vdW-DF2 predicts that PtCu (Pm-3m) has a volume of 15.3 Å³ per atom.
DFT-PBEsol predicts that Li3SbS3 (lithium thioantimonite) (R-3) ((0001) in-plane biaxial strain of +1%) has a volume of 20.0 Å³ per atom.
DFT-r2SCAN gives SrMgZnF6 (P312) a volume of 13.9 Å³ per atom.
SevenNet-l3i5 (machine-learned potential) predicts that SrTaNO2 (Ima2) ((001) in-plane biaxial strain of -3%) has an energy relative to the unstrained cell of 28.90 meV/atom and a mean in-plane stress, positive in tension of -11.24 GPa.
TM predicts that Fe5Ga2Si (I4/mmm) has a magnetic moment of 0.29 μB per atom.
DFT (LDA) gives PbH3Br (Cmc21) a lowest optical phonon at the zone centre (negative if imaginary) of 23.18 cm⁻¹, a mean electronic relative permittivity of 5.293 and a long-wavelength refractive index (mean over directions) of 2.301.
DFT-r2SCAN predicts that Mn2NiMoO6 (R3) (remark: doubtful) has a density of states within about 0.2 eV of the Fermi level of 0.411 states/eV per atom and a largest spin moment on one atom of 4.248 μB.
DFT (LDA) predicts that RbCaSbBr6 (P312) (remark: doubtful: it relaxed to a cell whose proportions differ from the given one's by over 8%) has a formation energy of -1.65 eV per atom.